orthorhombic Bi2O9SrTa2 in #36
functional: r²SCAN
refractive index for light polarized along the a axis: 2.154
nb: 2.090
nc: 2.136
observed: Bi2O9SrTa2 (Cmc21): refractive index = 2.25 (film, at 1064 nm)

CsCl-type AuCs in #221
functional: r2SCAN + spin-orbit coupling
intrinsic Seebeck coefficient at 900 K with DOS scattering: 462 μV K⁻¹

Zn2SeS in P3m1
functional: r²SCAN
temperature derivative of the energy gap at 300 K: -0.52 meV/K
band gap ZPR: -100 meV
ΔEg at 300 K relative to the static-lattice gap: -207 meV
change in band gap from 0 to 300 K: -107 meV
average electronic contribution to the dielectric constant: 5.80

monoclinic ordered Mg0.5Zn0.5S in #8, electrons in the conduction band
functional: HSE06 + spin-orbit coupling
Seebeck coefficient α for a doping density of 1e+18/cm³ at 300 K: -309 μV K⁻¹
Seebeck coefficient α for a doping density of 1e+19/cm³ at 300 K: -132 μV K⁻¹
Seebeck coefficient α for a doping density of 1e+20/cm³ at 300 K: -35 μV K⁻¹

rhombohedral Lu6O12U in #148, absolute temperature 300 K
functional: r²SCAN
phonon thermal conductivity: 5.3 W/(m K)
monoisotopic lattice thermal conductivity: 5.3 W/(m K)
phonon thermal conductivity for a grain size of 100 nm: 3.1 W/(m K)
thermal diffusivity of the lattice: 2.1 mm²/s
CV/V: 2.50 MJ/(m³ K)
mode-heat-capacity-weighted average anharmonic linewidth as a percentage of frequency: 2.1

monoclinic As3Ge2PZn2 in #5, absolute temperature 600 K
functional: r²SCAN
median MFP of heat-carrying phonons: 99 nm
median heat-carrier speed: 2.8 km/s
thermal-conductivity-weighted median phonon lifetime: 28 ps

trigonal As2Hg in #164, electrons in the conduction band
functional: HSE06 + spin-orbit coupling
max. power factor/τ (T = 300 K): 14 ×10¹⁰ W/(m K² s)
max. power factor/τ (T = 600 K): 48 ×10¹⁰ W/(m K² s)
max. power factor/τ (T = 900 K): 96 ×10¹⁰ W/(m K² s)

monoclinic S3Ti in #11
functional: r2SCAN and r2SCAN+rVV10
highest polar LO phonon frequency: 569 cm⁻¹